Simulation summary

When LuTe3 (Cmcm) is calculated with rev-vdW-DF2, the ρ is 7.94 g/cc, the energy relative to competing phases is 2 meV/atom and the total density of states (TDOS) at E_F is 0.26 per eV per atom.
When tetragonal Zn2AuGaTe4 (No. 121) (temperature: 600, bands: hse06, carriers: holes, doping: 19) is calculated with AMSET without the carriers' screening of phonons (r2SCAN's bands fitted to HSE06's, with spin-orbit coupling), the p-type carrier mobility at 600 K computed with AMSET is 63 cm²/(V s), the μ_h (AMSET, 600 K, second-best axis) is 62 cm²/(V s), the polar optical phonon (POP) fraction of intrinsic hole scattering at 600 K is 91 %, the polar optical phonon scattering rate of holes in the pure crystal at 600 K is 54.4 per ps, the AMSET carrier mobility at a p-type doping level of 10¹⁹ cm⁻³ and T = 600 K is 50 cm²/(V s) and the AMSET-predicted p-type electrical conductivity at a carrier density of 10¹⁹ cm⁻³ and T = 600 K is 80 S/cm.
When the (100) surface plane of monoclinic PbBi2Te4 (No. 15) is calculated with r2SCAN+rVV10, the surface energy γ is 0.30 J/m2.
When KNaRuOsO6 (R-3) is calculated with hybrid DFT (HSE06), the calculated energy band gap is 1.06 eV.
We ran r2SCAN+rVV10 on trigonal Mg2Sb3(BF4)4F9 (No. 143) and found that its magnetic moment per atom is 0.00 μ_B/atom.
When orthorhombic Ni2GaO4 (No. 74) (double counting: following, bands: r2scan, kelvin: 600, wavelength: 5000) is calculated with r2SCAN+DMFT at 600 K with no U on the anions, the energy gap of the paramagnetic phase in the DMFT optical-response calculation is 0.0 eV, the reflectance at a wavelength of 5000 nm from dynamical mean-field theory is 66 %, the DMFT absorption coefficient at 5000 nm is 12.0 per μm, the ∫σ_DMFT(ω)dω/∫σ_band(ω)dω for ħω below 0.5 eV is 24 %, the share of incident solar energy absorbed by a flat surface in DMFT is 80 % and the DMFT luminous transmittance of a 10 nm thick metallic film is 75 %.
We ran AMSET without the carriers' screening of phonons (r2SCAN's bands fitted to HSE06's, with spin-orbit coupling) on SbAsTe3 (R3m) (temperature: 600, bands: hse06, carriers: holes, doping: 19) and found that its polar optical phonon scattering rate of holes in the pure crystal at 600 K is 42.0 per ps and its thermoelectric power from AMSET for 10¹⁹ holes/cm³ at 600 K is 221 uV/K.
When monoclinic In(TeO3)F (No. 14) is calculated with DFT (r2SCAN), the elastic shear modulus is 22 GPa and the Young's modulus E is 55 GPa.
We ran hybrid DFT (HSE06) on monoclinic ordered K0.5Na2.5VOS3 (No. 4) and found that its volume is 22.5 Å³/atom.
We ran DFT (r2SCAN) on the (100) surface of BePO2N (Cc) and found that its surface energy γ is 1.09 J/m2.
When Cu2HgSnTe4 (I-4) is calculated with r2SCAN+rVV10, the elastic shear modulus is 20 GPa and the Young's modulus E is 54 GPa.
When the (010) surface of HgZn2S3 (Fdd2) is calculated with DFT (r2SCAN), the surface energy γ is 0.39 J/m2.
When tetragonal BeSiS3 (No. 122) is calculated with DFT (r2SCAN), the ρ is 2.44 g/cc and the cohesive energy (E_coh) is 4.35 eV/atom.
When the (10-11) surface plane of rhombohedral AgGa3 (No. 166) is calculated with DFT (r2SCAN), the electron work function is 4.23 eV.
We ran DFT (r2SCAN) on monoclinic MgSb4O11 (No. 5) and found that its ρ is 6.24 g/cc, its energy relative to competing phases is 26 meV/atom and its cohesive energy (E_coh) is 4.39 eV/atom.
We ran linear response in r2SCAN on Ti2NbAlC2 (P63/mmc) and found that its λ_ep (r2SCAN) is 0.29.
When hexagonal InSnBi (No. 194) is calculated with r2SCAN+rVV10, the elastic shear modulus is 20 GPa and the Young's modulus E is 54 GPa.
When cubic ordered CdSe0.75S0.25 (No. 215) is calculated with DFT (r2SCAN), the formation enthalpy is -0.77 eV/atom.
When CuBe18BSe20 (P2) is calculated with DFT (r2SCAN), the r2SCAN phonon thermal conductivity in the a direction at room temperature from Boltzmann transport theory is 30.88 W m⁻¹ K⁻¹, the κ_ph(300 K) parallel to b from the Peierls–Boltzmann equation at the r²SCAN level is 16.14 W m⁻¹ K⁻¹, the κ_ph ∥ c (300 K, BTE, r2SCAN) is 33.28 W m⁻¹ K⁻¹, the phonon mean-free-path at a normalised accumulated thermal conductivity of 0.5 at room temperature (Peierls–Boltzmann equation, r²SCAN) is 152.2 nm, the Tr(κ_L)/3 of the isotopically pure material at room temperature (BTE, r2SCAN functional) is 33.54 W m⁻¹ K⁻¹ and the relative weight of four-phonon processes in the scattering of heat-conducting phonons at room temperature (r2SCAN Boltzmann transport) is 5.7 %.
When Na7BiMg2HgTeO12 (C2) is calculated with DFT (r2SCAN), the ρ is 5.44 g/cc, the energy relative to competing phases is 28 meV/atom and the cohesive energy (E_coh) is 3.82 eV/atom.
When the (10-11) surface plane of rhombohedral AlBPN (No. 160) is calculated with r2SCAN+rVV10 (remark: may be polar), the surface energy γ is 2.10 J/m2.
When Cs2PbMgTe4 (Fddd) is calculated with hybrid DFT (HSE06), the calculated energy band gap is 1.17 eV.
Measurements on CdS (P63mc) find a Grüneisen parameter of 0.61 (298 K). Measurements on CdS (wurtzite, P63mc) find a linear thermal expansion coefficient of 4 10⁻⁶/K. We ran r2SCAN, quasi-harmonic to first order on zinc-blende cadmium sulfide (No. 216) and found that its average linear CTE at room temperature (r2SCAN) is 4.0 ×10⁻⁶ K⁻¹, its mean α_L (r²SCAN, 300–1000 K) is 4.7 ×10⁻⁶ K⁻¹, its Grüneisen γ (300 K, r²SCAN) is 0.48 and its r2SCAN thermal pressure coefficient at room temperature is 0.72 MPa/K.
When 2H-tungsten sulfoselenide is calculated with r2SCAN+rVV10, the magnetic moment per atom is 0.00 μ_B/atom.